crystal & symmetry & system & method & remark & result \\
\hline
BaMg$_2$S$_3$ & Immm & - & vdW-DF-cx & doubtful: it includes the strain energy of another functional's geometry & formation energy -1.81 eV per atom \\
Cu2NiI4 & I-42m & - & TASK & - & largest spin moment on one atom 1.167 μB \\
Al$_4$As$_2$NSb & I$\bar{4}$ & - & GGA-PBEsol & - & shear modulus (Hill average) 41.56 GPa; Young's modulus (Hill average) 107.1 GPa; elastic constant C11 124.6 GPa; elastic constant C12 64.16 GPa; elastic constant C13 66.60 GPa; elastic constant C33 114.2 GPa \\
BaO$_3$Pt & Cmcm & - & B3LYP & - & calculated band gap 2.68 eV \\
ordered Hg$_{0.5}$Zn$_{0.5}$SiBi$_2$ & I$\bar{4}$ & - & r²SCAN & - & density of states within about 0.2 eV of the Fermi level 0.054 states/eV per atom \\
Au$_2$S$_3$SnTeZn & Cm & - & PET-MAD-S 1.6 (machine-learned potential) & - & lowest optical phonon at the zone centre (negative if imaginary) 32.83 cm⁻¹ \\
La$_6$LuO$_2$Sc & Fm$\bar{3}$m & - & MACE-MPA-0 (machine-learned potential) & - & lowest optical phonon at the zone centre (negative if imaginary) -25.41 cm⁻¹ \\
CaCdGaSr & F$\bar{4}$3m & - & OFR2 & - & formation energy -0.35 eV per atom \\
Al$_2$W & Cmcm & at a pressure of 1.5 GPa & r2SCAN+rVV10+SOC & - & volume 14.8 Å³ per atom \\
Ta5Rh & P4/mmm & +2% biaxial strain in the (001) plane & GGA-PBEsol & - & lowest optical phonon at the zone centre (negative if imaginary) 67.89 cm⁻¹ \\
Nb$_2$Ti & Fd$\bar{3}$m & same cell size and shape as TiW$_2$ & r²SCAN & - & calculated band gap 0.00 eV \\
TiPdCu2 & Pmmn & on the lattice of TiPdAu2 & HSE & - & calculated band gap 0.00 eV \\